r2SCAN+rVV10 with HSE06 band edges gives a CrB-type tantalum monoboride (010)/cubic boron phosphide (100) stack (remark: this method failed a lab check: a barrier's change between two metals on one substrate) an electron barrier of 0.601 eV and a hole barrier of 1.35 eV.
r2SCAN+rVV10 with HSE06 band edges predicts that a fcc aluminum(111)/tetragonal barium triselenide (100) stack (remark: this method failed a lab check: a barrier's change between two metals on one substrate) has an electron barrier of 0.971 eV and a hole barrier of 0.886 eV.